First-principles data

DFT-PBEsol gives Li3Pd2Be13(11-22) surface (P-6m2) a surface energy per unit area of 2.08 J m-2.
DFT-r2SCAN gives TlAgZn2As2S6(101) surface (I222) (remark: perhaps lowered by a distortion) a surface energy per unit area of 0.39 J m-2.
DFT-r2SCAN predicts that PbGe5O12(0001) surface (P-31m) has a surface energy per unit area of 1.22 J m-2.
DFT-r2SCAN gives Rh3Bi2(10-11) surface (R-3m) a surface energy per unit area of 0.88 J m-2.
DFT-r2SCAN predicts that Nb3MoC4(100) surface (Pm-3m) has a surface energy per unit area of 1.46 J m-2.
DFT-r2SCAN predicts that trirutile zinc tantalate(110) surface has a surface energy per unit area of 0.94 J m-2.
DFT-r2SCAN gives the (121) surface of CdSnO3 (Pnma) a surface energy per unit area of 1.37 J m-2.
r2SCAN+rVV10 predicts that TaOsAs(110) surface (Pnma) has a surface energy per unit area of 1.68 J m-2.
DFT-r2SCAN predicts that La9Bi7O16Se8(013) surface (Amm2) has a surface energy per unit area of 0.71 J m-2.
DFT-r2SCAN gives Pd8Pt2Ga(51-1) surface (C2/m) a surface energy per unit area of 1.52 J m-2.
DFT-r2SCAN predicts that the (21-30) surface of NaI (P63/mmc) has a surface energy per unit area of 0.12 J m-2.
DFT-r2SCAN gives CdSc4InO8(100) surface (F-43m) a surface energy per unit area of 0.67 J m-2.
DFT-r2SCAN predicts that FeAlN2(201) surface (P-4m2) (remark: may be polar) has a surface energy per unit area of 2.23 J m-2.
DFT-r2SCAN predicts that Zr9S(102) surface (Fddd) has a surface energy per unit area of 1.64 J m-2.
DFT-PBEsol gives Sc2GaGeO2(001) surface (P4/mmm) a surface energy per unit area of 1.16 J m-2.
DFT-r2SCAN gives the (2-1-11) surface of Sc12C5S7 (P-31m) a surface energy per unit area of 1.41 J m-2.
DFT-r2SCAN gives Li2CoSi3(10-10) surface (P6_3/mmc) (spin-paired calculation) a surface energy per unit area of 0.98 J m-2.
r2SCAN+rVV10 predicts that Tl2LaBr5(100) surface (Pnma) has a surface energy per unit area of 0.26 J m-2.
r2SCAN+rVV10 predicts that K2InAlSn4(112) surface (Cc) (remark: may be polar) has a surface energy per unit area of 0.62 J m-2.
DFT-r2SCAN gives the (010) surface of Pb4Sn2TaAsO13 (Pc) a surface energy per unit area of 0.87 J m-2.
DFT-r2SCAN gives the (100) surface of Ag2Be17S18 (P-4m2) (remark: may be polar) a surface energy per unit area of 0.70 J m-2.
r2SCAN+rVV10 predicts that ZrSn2Se4(20-1) surface (C2/m) has a surface energy per unit area of 0.16 J m-2.
DFT-r2SCAN gives InCr2Te4(211) surface (Fd-3m) a surface energy per unit area of 0.43 J m-2.
DFT-r2SCAN gives the (10-14) surface of NaZrSe2 (R-3m) a surface energy per unit area of 0.35 J m-2.